Calculated properties

hexagonal Li6SrRh2 (No. 191) by DFT-r2SCAN → ΔEf -0.04 eV/atom
CaMgSn2 (P4/mmm) by DFT-PBEsol → ΔEf -0.46 eV/atom
B2 indium(II) telluride by DFT-r2SCAN → ΔEf -0.10 eV/atom; vs experiment: InTe (I4/mcm): formation enthalpy -17.2 kcal/mol (298 K)
KNiAs (P4/nmm) by r2SCAN+rVV10 → ΔEf -0.38 eV/atom
triclinic CaSn2F6 (No. 1) by r2SCAN+rVV10 → ΔEf -3.06 eV/atom
ScNb2C2P (P63/mmc) by DFT-r2SCAN → ΔEf -0.87 eV/atom
hexagonal Y2B2Cl (No. 194) by r2SCAN+rVV10 → ΔEf -1.15 eV/atom
orthorhombic ruthenium monoboride (No. 63) by DFT-r2SCAN → ΔEf -0.13 eV/atom
RbN3 (Immm) by r2SCAN+rVV10 → ΔEf -0.19 eV/atom; vs experiment: RbN3 (I4/mcm): formation enthalpy -0.29 kJ/mol
orthorhombic RbCaICl2 (No. 63) by DFT-r2SCAN → ΔEf -2.29 eV/atom
cubic MgNiAl2 (No. 225) by DFT-r2SCAN → ΔEf -0.13 eV/atom
CsLiH2 (P4/mmm) by DFT-r2SCAN → ΔEf -0.19 eV/atom
tetragonal Na2BaH3I (No. 107) by rev-vdW-DF2 → ΔEf -0.62 eV/atom
rhombohedral barium perrhenate (No. 148) by DFT-r2SCAN → ΔEf -2.19 eV/atom
inverse spinel dizinc stannate (No. 74) by DFT-r2SCAN → ΔEf -1.72 eV/atom
monoclinic Al3B4N (No. 8) by DFT-r2SCAN → ΔEf -0.36 eV/atom
Zr3NbAsTe3 (P-6m2) by DFT-r2SCAN → ΔEf -0.93 eV/atom
tetragonal HfAu2 (No. 139) by DFT-r2SCAN → ΔEf -0.60 eV/atom
LiTaMoO6 (P21/c) by DFT (LDA) → ΔEf -2.65 eV/atom
hexagonal Sn2TaMoS4 (No. 187) by rev-vdW-DF2 → ΔEf -0.78 eV/atom
LiInSnTe4 (I-4) by r2SCAN+rVV10 → ΔEf -0.48 eV/atom
monoclinic K3NbWO7 (No. 11) by r2SCAN+rVV10 → ΔEf -2.52 eV/atom
Li2SbBr4 (I4/mmm) by DFT-PBE → ΔEf -0.99 eV/atom
tetragonal Hf4PdAg (No. 123) by DFT-r2SCAN → ΔEf -0.31 eV/atom
cubic Y2RhAu (No. 225) by DFT-PBE → ΔEf -0.83 eV/atom
orthorhombic FeRh3 (No. 65) by DFT-r2SCAN → ΔEf -0.10 eV/atom
trigonal Lu7HfCu8Si8 (No. 164) by DFT-r2SCAN → ΔEf -0.66 eV/atom
tetragonal Na6HCl3 (No. 99) by r2SCAN+rVV10 → ΔEf -1.28 eV/atom
Ag2YBiS4 (P3m1) by DFT-PBE → ΔEf -0.81 eV/atom
monoclinic SrHSeBr (No. 12) by optB86b-vdW → ΔEf -1.28 eV/atom
orthorhombic CsPdBr3 (No. 69) by r2SCAN+rVV10 → ΔEf -0.99 eV/atom
tetragonal BaIn4I6 (No. 139) by r2SCAN+rVV10 → ΔEf -0.90 eV/atom